Calculated properties

When Si$_3$H$_8$/δ-Ni$_2$Si(100) (Ni-terminated, axes b < a < c) is calculated with RPBE//rev-vdW-DF2 (remark: the same calculation in rev-vdW-DF2 missed its lab check on binding energies; an adsorbate has partly split), the harmonic Gibbs free energy of adsorption at 10 Pa and 200 °C is -0.80 eV, the harmonic Gibbs free energy of adsorption at 10 Pa and 300 °C is -0.50 eV and the harmonic Gibbs free energy of adsorption at 10 Pa and 400 °C is -0.20 eV. When SiCl$_3$I adsorbed on the Si-terminated HfSi(210) surface (b < c < a) is calculated with rev-vdW-DF2 (remark: this method missed its lab check on binding energies; an adsorbate has partly split), the harmonic Gibbs free energy of adsorption at 10 Pa and 200 °C is -0.88 eV, the harmonic Gibbs free energy of adsorption at 10 Pa and 300 °C is -0.62 eV and the harmonic Gibbs free energy of adsorption at 10 Pa and 400 °C is -0.37 eV. When CH2NH adsorbed on Ni/Si-terminated NiSi(111) is calculated with RPBE//rev-vdW-DF2 (remark: the same calculation in rev-vdW-DF2 missed its lab check on binding energies), the harmonic Gibbs free energy of adsorption at 10 Pa and 200 °C is -0.30 eV, the harmonic Gibbs free energy of adsorption at 10 Pa and 300 °C is -0.02 eV and the harmonic Gibbs free energy of adsorption at 10 Pa and 400 °C is 0.26 eV. We ran r2SCAN+rVV10//rev-vdW-DF2 on O2 adsorbed on Co(0001) (remark: the same calculation in rev-vdW-DF2 missed its lab check on binding energies; its magnetic state may differ from rev-vdW-DF2's; some starts fell apart, so it may be short-lived) and found that its harmonic Gibbs free energy of adsorption at 10 Pa and 200 °C is 0.29 eV, its harmonic Gibbs free energy of adsorption at 10 Pa and 300 °C is 0.52 eV and its harmonic Gibbs free energy of adsorption at 10 Pa and 400 °C is 0.75 eV. When CO adsorbed on Si-terminated C54-TiSi2(111) is calculated with optB88-vdW//rev-vdW-DF2 (remark: the same calculation in rev-vdW-DF2 missed its lab check on binding energies), the harmonic Gibbs free energy of adsorption at 10 Pa and 200 °C is -0.13 eV, the harmonic Gibbs free energy of adsorption at 10 Pa and 300 °C is 0.10 eV and the harmonic Gibbs free energy of adsorption at 10 Pa and 400 °C is 0.33 eV. We ran RPBE//rev-vdW-DF2 on HCN(ads) on Ir(111) (remark: the same calculation in rev-vdW-DF2 missed its lab check on binding energies) and found that its harmonic Gibbs free energy of adsorption at 10 Pa and 200 °C is 0.58 eV, its harmonic Gibbs free energy of adsorption at 10 Pa and 300 °C is 0.84 eV and its harmonic Gibbs free energy of adsorption at 10 Pa and 400 °C is 1.09 eV. When CHCCHCHCCH(ads) on W(110) is calculated with rev-vdW-DF2 (remark: this method missed its lab check on binding energies), the harmonic Gibbs free energy of adsorption at 10 Pa and 200 °C is -7.01 eV, the harmonic Gibbs free energy of adsorption at 10 Pa and 300 °C is -6.67 eV and the harmonic Gibbs free energy of adsorption at 10 Pa and 400 °C is -6.34 eV. We ran RPBE//rev-vdW-DF2 on AlH$_3$(ads) on Ni(111) (remark: the same calculation in rev-vdW-DF2 missed its lab check on binding energies) and found that its harmonic Gibbs free energy of adsorption at 10 Pa and 200 °C is -0.51 eV, its harmonic Gibbs free energy of adsorption at 10 Pa and 300 °C is -0.27 eV and its harmonic Gibbs free energy of adsorption at 10 Pa and 400 °C is -0.03 eV. When CH3NH2 adsorbed on Si-terminated TiSi(210) (axes b < c < a) is calculated with r2SCAN+rVV10//rev-vdW-DF2 (remark: the same calculation in rev-vdW-DF2 missed its lab check on binding energies), the harmonic Gibbs free energy of adsorption at 10 Pa and 200 °C is -0.23 eV, the harmonic Gibbs free energy of adsorption at 10 Pa and 300 °C is 0.02 eV and the harmonic Gibbs free energy of adsorption at 10 Pa and 400 °C is 0.25 eV. When cyclo[CH2CH2CH2CH2CH2CH2] adsorbed on Mo/N-terminated β-Mo2N(001) is calculated with r2SCAN+rVV10//rev-vdW-DF2 (remark: the same calculation in rev-vdW-DF2 missed its lab check on binding energies), the harmonic Gibbs free energy of adsorption at 10 Pa and 200 °C is 0.27 eV, the harmonic Gibbs free energy of adsorption at 10 Pa and 300 °C is 0.50 eV and the harmonic Gibbs free energy of adsorption at 10 Pa and 400 °C is 0.72 eV. When CH$_2$CHCHO(ads) on Ru(0001) is calculated with RPBE//rev-vdW-DF2 (remark: the same calculation in rev-vdW-DF2 missed its lab check on binding energies), the harmonic Gibbs free energy of adsorption at 10 Pa and 200 °C is 0.29 eV, the harmonic Gibbs free energy of adsorption at 10 Pa and 300 °C is 0.58 eV and the harmonic Gibbs free energy of adsorption at 10 Pa and 400 °C is 0.86 eV. When the Al/Ir-terminated IrAl(110) surface with adsorbed Al(CH3CH(CH2)CH3)2Cl is calculated with optB88-vdW//rev-vdW-DF2 (remark: the same calculation in rev-vdW-DF2 missed its lab check on binding energies; an adsorbate has partly split), the harmonic Gibbs free energy of adsorption at 10 Pa and 200 °C is -0.86 eV, the harmonic Gibbs free energy of adsorption at 10 Pa and 300 °C is -0.55 eV and the harmonic Gibbs free energy of adsorption at 10 Pa and 400 °C is -0.25 eV.